Simulation summary

tetragonal Fe2Mn2Zn [P4/nmm, No. 129] / r²SCAN / maximum on-site magnetic moment: 3.64 Bohr magnetons / magnetization: 0.00 T / spin polarization ratio at the Fermi energy (absolute value): 0.0 % / ferromagnetic stabilization energy relative to the lowest competing magnetic order: -100 meV per magnetic atom
triclinic O12Sc3Y5 [P-1, No. 2] / r²SCAN / calculated density: 5.04 g/cm³ / E_hull (compound itself excluded from the hull): 50 meV per atom / E_coh: 7.16 eV atom⁻¹
tetragonal CuMn [P4/mmm, No. 123] / r²SCAN / calculated density: 7.60 g/cm³ / E_coh: 3.62 eV atom⁻¹ / density of states at the Fermi level: 0.361 per eV per atom
monoclinic Cs2IrK2O4 [C2/m, No. 12] / r²SCAN / heat of formation: -1.4 eV atom⁻¹
rhombohedral As6Rb3Sb [R3, No. 146] / HSE06 / computed minimum direct band gap: 1.98 eV
orthorhombic CoO7ReV [Cmc2_1, No. 36] / r2SCAN+U / heat of formation: -1.9 eV atom⁻¹
orthorhombic BaBiIO2 [Cmcm, No. 63] / an optimally tuned hybrid with spin-orbit coupling / computed bandgap: 4.9 eV
triclinic Cl11H3N2Si3 [P1, No. 1] / r2SCAN+D4 / volume: 23 Å3/atom
SnF3 [Fm-3m] / HSE06 / computed bandgap: 4.1 eV
orthorhombic MnNZr2 [Cmcm, No. 63] / r2SCAN+rVV10 / calculated density: 6.56 g/cm³ / E_hull (compound itself excluded from the hull): 86 meV per atom / E_coh: 6.08 eV atom⁻¹ / density of states at the Fermi level: 0.44 per eV per atom
triclinic Cu3O13Si2Te2 [P-1, No. 2] / r2SCAN+D4 / net spin moment: 0.0 μB per atom
Li2SeBr6 [P-31m] / GW (G₀W₀@r2SCAN) / computed bandgap: 3.7 eV
cubic FeO3Sc [Pm-3m, No. 221] / r2SCAN+U / volume: 11 Å3/atom
tetragonal MgO4V2 [I4_1/a, No. 88] / r2SCAN+U / net spin moment: 0.0 μB per atom
CrVO3F [Amm2] / r2SCAN+U / heat of formation: -2.6 eV atom⁻¹
KBaGeSi3 [P21] / r²SCAN / net spin moment: 0.0 μB per atom
cubic AuMg2Rh [Fm-3m, No. 225] / r²SCAN / computed bandgap: 0.0 eV
half-Heusler LuPdBi [F-43m] / r2SCAN+rVV10 / net spin moment: 0.0 μB per atom
cubic CsLi3S4Ti [P-43m, No. 215] / r2SCANh / net spin moment: 0.0 μB per atom
hexagonal KLuTe2 [P6_3/mmc, No. 194] / HSE06 / computed minimum direct band gap: 3.00 eV / calculated density: 5.59 g/cm³ / E_hull (compound itself excluded from the hull): 6 meV per atom
orthorhombic Ag3O10SrTa3 [Fmm2, No. 42] / PBE / calculated density: 7.67 g/cm³ / E_hull (compound itself excluded from the hull): 49 meV per atom / E_coh: 5.98 eV atom⁻¹
tetragonal Cl2F2Th [I4/m, No. 87] / r2SCAN+rVV10 / calculated density: 4.98 g/cm³ / E_hull (compound itself excluded from the hull): 14 meV per atom / E_coh: 5.66 eV atom⁻¹
rhombohedral LaPtSb [R3m, No. 160] / r²SCAN / heat of formation: -1.3 eV atom⁻¹
triclinic Cl3Co8O17P4 [P1, No. 1] / r2SCAN+U / volume: 13 Å3/atom
hexagonal Cl3Li4NbS2 [P6_3/mmc, No. 194] / r2SCAN+rVV10 / calculated density: 3.07 g/cm³ / E_hull (compound itself excluded from the hull): 17 meV per atom / E_coh: 4.20 eV atom⁻¹
tetragonal O5V2 [P4/nmm, No. 129] / r2SCAN+U / computed bandgap: 1.3 eV; vs experiment: O5V2 (Pmmn): band gap = 2.23 eV
double perovskite La2LiO6Sb / HSE06 / computed minimum direct band gap: 6.29 eV
tetragonal FSbSrZn [P4/nmm, No. 129] / r²SCAN / heat of formation: -2.0 eV atom⁻¹
KBS2 [R-3c] / r²SCAN / calculated density: 1.90 g/cm³ / E_hull (compound itself excluded from the hull): -51 meV per atom / E_coh: 4.26 eV atom⁻¹
cubic GaNbNi [F-43m, No. 216] / r²SCAN / calculated density: 7.90 g/cm³ / E_hull (compound itself excluded from the hull): -11 meV per atom / E_coh: 5.08 eV atom⁻¹
triclinic Fe3Mg3O12Ti2 [P1, No. 1] / r²SCAN / calculated density: 4.34 g/cm³ / E_coh: 5.60 eV atom⁻¹
monoclinic AsO4Sb [P2_1/m, No. 11] / r2SCAN+D3 / calculated density: 4.89 g/cm³ / E_hull (compound itself excluded from the hull): 27 meV per atom